First-principles data

Crystal; Space group; Case; Method; Result
rhombohedral Li5HF4; #166; +1% (0001) biaxial strain; r2SCAN+rVV10; "strain energy 0.837 meV/atom; mean in-plane stress (negative in compression) 1.665 GPa"
tetragonal Bi2O2Se; #139; +1% [100] uniaxial strain; DFT (PBEsol); "strain energy 0.680 meV/atom; tension-positive uniaxial stress 1.199 GPa"
Sn3Pt2S8Se2; P3m1; -1% uniaxial strain along [11-20]; r2SCAN+rVV10+SOC; "strain energy 0.943 meV/atom; tension-positive uniaxial stress -1.387 GPa"
tetragonal AlB4N5; #82; +1.5% (001) biaxial strain; GFN1-xTB (tight binding); "strain energy 5.371 meV/atom; mean in-plane stress (negative in compression) 8.159 GPa"
trigonal MgCd3Hg2S6; #156; +1.6% axial strain along [11-20] at fixed cross-section; DFT (PBEsol); "strain energy 1.632 meV/atom; tension-positive uniaxial stress 1.323 GPa"
monoclinic Sr2ZrTiO6; #12; -1.6% (001) biaxial strain; r2SCAN meta-GGA; "strain energy 6.571 meV/atom; mean in-plane stress (negative in compression) -5.177 GPa"
TiSe3; P21/m; +3.6% shear strain between [010] and [100]; r2SCAN+D3(BJ); "strain energy 2.359 meV/atom; tangential stress 0.962 GPa"
orthorhombic WPd2; #71; +3% (001) biaxial strain, out-of-plane dimension fixed; PET-MAD-S 1.6 (machine-learned potential); "strain energy 42.64 meV/atom; mean in-plane stress (negative in compression) 14.27 GPa"
orthorhombic Nb5Cr; #65; -3.6% (010) biaxial strain; r2SCAN meta-GGA; "strain energy 16.57 meV/atom; mean in-plane stress (negative in compression) -4.355 GPa"
10H-ZnS; -; -1.6% (0001) biaxial strain; SevenNet-l3i5 (machine-learned potential); "strain energy 4.626 meV/atom; mean in-plane stress (negative in compression) -2.336 GPa"
tetragonal Mg3BN3; #123; +0.8% (001) biaxial strain; optB88-vdW; "strain energy 1.124 meV/atom; mean in-plane stress (negative in compression) 1.985 GPa"
hexagonal Zr2N2Se; #194; +0.5% (0001) biaxial strain; AM05; "strain energy 0.687 meV/atom; mean in-plane stress (negative in compression) 1.614 GPa"